Computed values

| Compound | Symmetry | Functional | Estimated depth of Ce³⁺'s 5d level below the conduction band [eV] |
|---|---|---|---|
| Ba3GeO5 | I4/mcm, tetragonal | r²SCAN+U, at the ground state's structure | 0.96 |